Computed values

Q: What does HSE06 give for the (110) surface of Nb2MnPd (space group P4/mmm) (6.1 Å film)?
A: The work function Φ is 4.27 eV.

Task: estimate the PBEsol result for the (101) surface of MgLa2Cu2 (space group P4/mbm) (3.5 Å film).
Answer: work function Φ 3.01 eV

Task: estimate the LDA result for the MoNi3(10-10) surface (space group P63/mmc, No. 194) (thickness t = 8.7 Å).
Answer: work function Φ 4.69 eV

Task: estimate the PBEsol result for the BaScZn2(110) surface (space group P4/mmm, No. 123) (thickness t = 10.0 Å).
Answer: work function Φ 2.78 eV

Task: estimate the r²SCAN+rVV10 result for the La3Bi2Te(11-20) surface (space group P-3m1, No. 164) (thickness t = 4.6 Å).
Answer: work function Φ 3.00 eV

Task: estimate the HISS result for the Ba4PdAu(001) surface (space group C2/c, No. 15) (thickness t = 12.7 Å).
Answer: work function Φ 2.35 eV

Q: What does rev-vdW-DF2 give for the HfCu4Zn4(100) surface (space group I4/mmm, No. 139) (thickness t = 8.4 Å)?
A: The work function Φ is 4.84 eV.

Q: What does r2SCAN give for the CeCoGe3(100) surface (space group I4mm, No. 107) (thickness t = 6.4 Å) (remark: doubtful: the cell isn't fully relaxed)?
A: The work function Φ is 4.01 eV.

Q: What does PBEsol give for the V3B2(100) surface (space group P4/mbm, No. 127) (thickness t = 5.7 Å)?
A: The work function Φ is 4.16 eV.

Task: estimate the optB88-vdW result for the (0001) surface of Fe2Ni7 (space group P-31m) (12.0 Å film).
Answer: work function Φ 4.76 eV

Q: What does optB88-vdW give for the (100) surface of CaCu2GaGe (space group Imm2) (12.0 Å film)?
A: The work function Φ is 3.73 eV.

Q: What does r²SCAN+SOC give for the (010) surface of IrRh2In3 (space group Cmmm) (6.6 Å film)?
A: The work function Φ is 4.63 eV.

Q: What does r²SCAN+SOC give for the WRu2Ga(110) surface (space group P4/mmm, No. 123) (thickness t = 6.3 Å)?
A: The work function Φ is 4.84 eV.

Task: estimate the vdW-DF-C09 result for the MgZrRhIn(110) surface (space group F-43m, No. 216) (thickness t = 9.3 Å).
Answer: work function Φ 3.38 eV

Task: estimate the HSEsol result for a (100) film of Au6AgIn2 (about 9 Å thick, with Sn for the outermost In).
Answer: work function Φ 4.55 eV

Task: estimate the PBEsol result for the LaPt2Zn2(100) surface (space group I4/mmm, No. 139) (thickness t = 6.0 Å) (remark: doubtful).
Answer: work function Φ 3.83 eV

Q: What does rVV10 give for a two-dimensional (2D) nanosheet of Bi3Te4 (space group R-3m, No. 166) (1-layer slab)?
A: The work function Φ is 4.48 eV.

Q: What does HISS give for the V3C(010) surface (space group Pnma, No. 62) (thickness t = 6.5 Å)?
A: The work function Φ is 4.02 eV.

Q: What does LDA give for the Heusler Zr2TiAl(110) surface (thickness t = 7.2 Å)?
A: The work function Φ is 4.33 eV.

Task: estimate the EV93 result for the (110) surface of Rh4Al (space group I4/m) (4.2 Å film).
Answer: work function Φ 3.93 eV

Task: estimate the BEEF-vdW result for the Pt5Ag(100) surface (space group Cmmm, No. 65) (thickness t = 7.9 Å).
Answer: work function Φ 5.55 eV

Q: What does PBEsol give for the Au2GeSb(001) surface (space group Pmmn, No. 59) (thickness t = 14.8 Å)?
A: The work function Φ is 4.58 eV.

Task: estimate the HSE06 result for the ScNi2P2(100) surface (space group I4/mmm, No. 139) (thickness t = 3.7 Å).
Answer: work function Φ 4.09 eV

Task: estimate the r2SCAN result for the Hf6CuAs2(10-10) surface (space group P-62m, No. 189) (thickness t = 19.0 Å).
Answer: work function Φ 3.86 eV

Q: What does HSE06 give for the MgScHf(100) surface (space group P4/nmm, No. 129) (thickness t = 6.3 Å)?
A: The work function Φ is 3.37 eV.

Task: estimate the r²SCAN+rVV10 result for the (110) surface of Ti5CN4 (space group I4/mmm) (4.2 Å film).
Answer: work function Φ 2.74 eV

Q: What does r2SCAN give for a (0001)-oriented film of Ni2AgIn2 (ca. 10 Å thick, in the ordered crystal's own setting, outermost In sites occupied by Pd)?
A: The work function Φ is 4.08 eV.

Task: estimate the r²SCAN+SOC result for the Zr2RhAu6(010) surface (space group C2/m, No. 12) (thickness t = 7.7 Å).
Answer: work function Φ 4.55 eV

Q: What does PBEsol give for the (100) surface of ZrPd2Zn2 (space group P4/mbm) (11.0 Å film)?
A: The work function Φ is 4.58 eV.

Q: What does r2SCAN give for the Ta2RuAl3(10-10) surface (space group P63/mmc, No. 194) (thickness t = 4.4 Å)?
A: The work function Φ is 3.94 eV.

Q: What does HSE06 give for the Ti4CuBi2(101) surface (space group I4/mcm, No. 140) (thickness t = 10.9 Å)?
A: The work function Φ is 3.72 eV.

Q: What does LDA give for the (10-10) surface of CaLa2Te3 (space group P-3m1) (15.5 Å film)?
A: The work function Φ is 3.53 eV.